DFT results

Task: estimate the r²SCAN with HSE06 band edges result for interstitial H in Ba2Ge in Pnma (remark: further charges may be stable).
Answer: transition level (−/+) above Ev 0.20 eV and transition level (−/+) below Ec 0.11 eV

Task: estimate the HSE06 result for the F–H complex (F(i)–H(i)) in GaN (remark: F_i–H_i can rearrange into a lower defect).
Answer: donor level (0/+) above Ev 0.08 eV and donor level (0/+) below Ec 3.12 eV

Q: What does r²SCAN with HSE06 band edges give for a H interstitial defect in edgarbaileyite (Hg6Si2O7) (remark: further charges may be stable)?
A: The donor level (0/+) above Ev is 2.30 eV and the donor level (0/+) below Ec is 0.06 eV.

Task: estimate the HSE06 result for interstitial H in tetragonal BaTiO3 in P4mm (remark: By its imaginary polar vibration the perfect crystal would distort at 0 K, and these numbers are for the undistorted form).
Answer: donor level (0/+) above Ev 3.35 eV and donor level (0/+) below Ec 0.00 eV

Q: What does r²SCAN give for Y on Ti's site next to Y on Ti's site in anatase TiO2 in I41/amd (remark: the host may rearrange around Y_Ti–Y_Ti(+1))?
A: The donor level (0/+) above Ev is 0.18 eV.

Q: What does DD-RSH-CAM give for a Cu monovacancy in Cu2Ga2Te3S in C2, no. 5?
A: The acceptor level (−/0) above Ev is 0.04 eV and the acceptor level (−/0) below Ec is 1.77 eV.

Task: estimate the HSE06 result for an Al-on-Si substitution in Ga4SiO8 in C2/m, no. 12 (remark: further charges may be stable).
Answer: donor level (0/+) above Ev 0.48 eV, donor level (0/+) below Ec 4.11 eV, acceptor level (−/0) above Ev 0.69 eV and acceptor level (−/0) below Ec 3.91 eV

Task: estimate the DD-RSH-CAM result for Sb on Ge's site in zinc-blende GeSi in F-43m (remark: further charges may be stable).
Answer: donor level (0/+) above Ev 0.98 eV and donor level (0/+) below Ec 0.02 eV

Q: What does r²SCAN give for the S–vacancy complex (S(P)–V(In)) in InP (remark: S_P–v_In(+4) can rearrange into a lower defect; the host may rearrange around S_P–v_In(+4); S_P–v_In(+1) can rearrange into a lower defect; S_P–v_In can rearrange into a lower defect; at or just beyond a band edge in HSE06)?
A: The transition level (+/4+) above Ev is -0.45 eV.

Task: estimate the DD-RSH-CAM result for an O monovacancy in C10H6N2O4 in P-1, no. 2 (site 2i at 0.29 0.43 0.92).
Answer: donor level (0/+) above Ev 0.95 eV and donor level (0/+) below Ec 3.12 eV

Task: estimate the HSE06 result for a H interstitial defect in CaGeO3 garnet.
Answer: transition level (−/+) above Ev 4.35 eV and transition level (−/+) below Ec 0.22 eV

Task: estimate the HSE06 result for the Zn–vacancy complex (Zn(Ga)–V(O)) in beta-Ga2O3 in C2/m, no. 12.
Answer: transition level (−/+) above Ev 3.15 eV and transition level (−/+) below Ec 1.03 eV